Computed values

cubic ZrFe4In intermetallic in F-43m, no. 216 by r2SCAN -> stiffness coefficient c11 170 GPa, stiffness coefficient c12 103 GPa, stiffness coefficient c44 82.1 GPa
ScTaV2O6 in R3 by r2SCAN+U -> stiffness coefficient c15 5.4 GPa
Rb3PS4 in Pnma by r2SCAN+rVV10 -> stiffness coefficient c11 34.7 GPa, stiffness coefficient c12 16.4 GPa, stiffness coefficient c13 13.7 GPa, stiffness coefficient c22 30.8 GPa, stiffness coefficient c23 14.4 GPa, stiffness coefficient c33 35.1 GPa
monoclinic ZrNb4Mo intermetallic in C2/m, no. 12 by r2SCAN -> stiffness coefficient c46 -11.1 GPa
monoclinic Sr2Pd2Sn intermetallic in C2/c, no. 15 by r2SCAN -> stiffness coefficient c11 84.5 GPa, stiffness coefficient c12 34.8 GPa, stiffness coefficient c13 49.2 GPa, stiffness coefficient c22 83.7 GPa, stiffness coefficient c23 43.0 GPa, stiffness coefficient c33 86.2 GPa
monoclinic CrNdOSe2 in C2/m, no. 12 by r2SCAN -> stiffness coefficient c44 59.3 GPa, stiffness coefficient c55 44.0 GPa, stiffness coefficient c66 64.8 GPa, stiffness coefficient c15 -2.4 GPa, stiffness coefficient c25 -9.0 GPa, stiffness coefficient c35 2.6 GPa
triclinic CoNa2Si4O10 in P-1, no. 2 by r2SCAN+U -> stiffness coefficient c11 171 GPa, stiffness coefficient c12 29.4 GPa, stiffness coefficient c13 32.5 GPa, stiffness coefficient c22 54.7 GPa, stiffness coefficient c23 37.8 GPa, stiffness coefficient c33 169 GPa
TaMo4Se10 in P1 by r2SCAN+rVV10 -> stiffness coefficient c45 -3.1 GPa, stiffness coefficient c46 1.9 GPa, stiffness coefficient c56 -12.8 GPa
orthorhombic Ir4ZnAl3 intermetallic in Pmmm, no. 47 by r2SCAN -> stiffness coefficient c11 420 GPa, stiffness coefficient c12 164 GPa, stiffness coefficient c13 164 GPa, stiffness coefficient c22 432 GPa, stiffness coefficient c23 144 GPa, stiffness coefficient c33 430 GPa
orthorhombic palladium gallium arsenide (Pd8GaAs2) in Immm, no. 71 by r2SCAN -> stiffness coefficient c44 39.8 GPa, stiffness coefficient c55 66.5 GPa, stiffness coefficient c66 53.2 GPa
BaCuPS4 in I-4 by r2SCAN+rVV10 -> stiffness coefficient c11 70.2 GPa, stiffness coefficient c12 28.6 GPa, stiffness coefficient c13 33.0 GPa, stiffness coefficient c33 34.4 GPa, stiffness coefficient c44 9.1 GPa, stiffness coefficient c66 16.5 GPa
monoclinic V3O5F in P21, no. 4 by r2SCAN+U -> stiffness coefficient c46 -10.2 GPa
KYTe2 in R-3m by r2SCAN+rVV10 -> stiffness coefficient c11 64.1 GPa, stiffness coefficient c12 16.9 GPa, stiffness coefficient c13 19.8 GPa, stiffness coefficient c33 49.5 GPa, stiffness coefficient c44 23.0 GPa, stiffness coefficient c14 9.4 GPa
SrCaMg in I4mm by r2SCAN -> stiffness coefficient c11 29.1 GPa, stiffness coefficient c12 13.1 GPa, stiffness coefficient c13 15.7 GPa, stiffness coefficient c33 24.3 GPa, stiffness coefficient c44 17.0 GPa, stiffness coefficient c66 17.6 GPa
monoclinic manganese arsenide (Mn4As3) in C2/m, no. 12 by r2SCAN -> stiffness coefficient c44 28.5 GPa, stiffness coefficient c55 41.7 GPa, stiffness coefficient c66 34.4 GPa, stiffness coefficient c15 -10.2 GPa, stiffness coefficient c25 3.3 GPa, stiffness coefficient c35 0.4 GPa
monoclinic RhPt2Ga8 intermetallic in C2/m, no. 12 by r2SCAN -> stiffness coefficient c44 60.3 GPa, stiffness coefficient c55 61.7 GPa, stiffness coefficient c66 56.2 GPa, stiffness coefficient c15 -0.3 GPa, stiffness coefficient c25 4.5 GPa, stiffness coefficient c35 5.6 GPa
LaNiZn2Ga in Imm2 by r2SCAN -> stiffness coefficient c44 42.9 GPa, stiffness coefficient c55 36.5 GPa, stiffness coefficient c66 1.8 GPa
orthorhombic Y3CuZn intermetallic in Cmcm, no. 63 by r2SCAN -> stiffness coefficient c44 38.3 GPa, stiffness coefficient c55 33.2 GPa, stiffness coefficient c66 36.0 GPa
LaTmS3 in P21/m by r2SCAN -> stiffness coefficient c46 -2.4 GPa
triclinic C2H6NI2 in P-1, no. 2 by r2SCAN+rVV10 -> stiffness coefficient c44 6.1 GPa, stiffness coefficient c55 7.6 GPa, stiffness coefficient c66 9.8 GPa, stiffness coefficient c14 6.9 GPa, stiffness coefficient c15 -7.2 GPa, stiffness coefficient c16 -7.6 GPa
monoclinic iron chromium selenide (FeCr2Se4) in C2/m, no. 12 by r2SCAN -> stiffness coefficient c44 36.0 GPa, stiffness coefficient c55 33.7 GPa, stiffness coefficient c66 44.7 GPa, stiffness coefficient c15 -7.1 GPa, stiffness coefficient c25 -5.4 GPa, stiffness coefficient c35 -3.2 GPa
monoclinic PdSeO3 (palladium selenite) in C2/m, no. 12 by r2SCAN+rVV10 -> stiffness coefficient c46 -5.4 GPa
AgAlS2 in P3m1 by r2SCAN -> stiffness coefficient c11 136 GPa, stiffness coefficient c12 53.7 GPa, stiffness coefficient c13 49.6 GPa, stiffness coefficient c33 185 GPa, stiffness coefficient c44 19.7 GPa, stiffness coefficient c14 -0.4 GPa
thortveitite-type manganese pyrophosphate by r2SCAN+U -> stiffness coefficient c11 229 GPa, stiffness coefficient c12 66.5 GPa, stiffness coefficient c13 89.2 GPa, stiffness coefficient c22 191 GPa, stiffness coefficient c23 115 GPa, stiffness coefficient c33 183 GPa